DFT results

## Ga4NPAs2 (I-4), -1% biaxial strain in the (001) plane
PBEsol results
conduction-band effective mass: 0.06 m₀

## ordered Sc0.4In0.2Al0.4N (I4/mmm), uniaxial strain ε = +1% along [001]
r²SCAN results
conduction-band effective mass: 0.33 m₀

## ordered Na0.5Li0.5AsSe2 (Cm), +2% axial strain along [010] at fixed cross-section
PBEsol results
conduction-band effective mass: 0.14 m₀

## Ca2PH (P-6m2), pressure: 6 GPa
SCAN results
conduction-band effective mass: 1.39 m₀

## ordered In0.5Al0.5P0.5Sb0.5 (R3m), pressure: 3 GPa
PBE results
conduction-band effective mass: 0.08 m₀

## GeSi2N4 (Pm), (100) in-plane biaxial strain of +0.5%
PBEsol results
conduction-band effective mass: 0.40 m₀

## ScSi2TaO8 (I-4)
PBE results
remark: doubtful
conduction-band effective mass: 5.63 m₀

## WS3 (P4/ncc)
revTPSS results
conduction-band effective mass: 0.67 m₀

## SnCa3I8 (P3m1)
optB88-vdW results
conduction-band effective mass: 0.46 m₀

## open-framework Si (Si24), (100) in-plane biaxial strain of +3%
PBEsol results
conduction-band effective mass: 0.28 m₀
lab value: unstrained Si (phase not stated): electron mass = 0.19 m_e (lowest value of the anisotropic mass)

## Hf2ZrPb3O9 (P4mm)
optB88-vdW results
conduction-band effective mass: 0.33 m₀

## SnK2Cl6 (Fm-3m)
PBE results
conduction-band effective mass: 0.39 m₀

## GeSi5 (Pmma), uniaxial strain ε = -2.4% along [010]
GFN1-xTB (tight binding) results
remark: doubtful: the gap is so narrow that the bands may be inverted
conduction-band effective mass: 0.35 m₀

## ordered Ba0.5Ca0.5SnO3 (P4/mmm)
PBEsol results
conduction-band effective mass: 0.19 m₀

## AgLuS2 (I4_1/amd), (100) in-plane biaxial strain of +1.6%
r²SCAN results
conduction-band effective mass: 0.29 m₀

## Mg3N2O8 (P2_1/c)
PBE results
conduction-band effective mass: 0.51 m₀